The (11-20) facet of F4PbSr in R-3m (film thickness 8.4 Å) was studied in PBE, where its E_vac − E_CBM equals 1.44 eV. A nanosheet of Sb2Se2SnTe2 in R3m (1-layer) was studied in LDA (remark: doubtful), where its E_vac − E_CBM equals 4.98 eV. Within PBE0@PBE, the (0001) facet of AlGaO3 in R-3 (film thickness 13.4 Å) is found to have an E_vac − E_CBM of 2.16 eV. The (11-20) surface of SnGeSeTe in R3m (14.9 Å film) was studied in HSE06, where its E_vac − E_CBM equals 4.08 eV. Within PBEsol, the (001) facet of ordered Zr0.5Ti0.5O2 in C2/m (film thickness 14.4 Å) is found to have an E_vac − E_CBM of 3.68 eV. A film, in (110) orientation, of indium arsenide (InAs) (thickness ≈ 13 Å) was studied in PBE+D2, where its E_vac − E_CBM equals 4.37 eV. A (101) film of TiO2 (about 10 Å thick, with S for the outermost O) was studied in PBE, where its E_vac − E_CBM equals 5.64 eV. A nanosheet of lead bromide (PbBr2) in P6_3mc (2-layer-thick film) was studied in HSE03, where its E_vac − E_CBM equals 4.15 eV. The (001) surface of CuZn2As2O8 in P-1 (6.3 Å film) was studied in r2SCAN, where its E_vac − E_CBM equals 6.16 eV. Within LDA, the (010) facet of Ge2N4Si in P2_1/m (film thickness 4.5 Å) is found to have an E_vac − E_CBM of 5.71 eV. Within HSE06@PBE, the (11-20) facet of ordered ZnS0.5Se0.5 in P3m1 (film thickness 9.9 Å) is found to have an E_vac − E_CBM of 3.49 eV. Within PBEsol, the (001) facet of ordered Mg0.6Zn0.4O in Immm (film thickness 15.0 Å) is found to have an E_vac − E_CBM of 2.97 eV.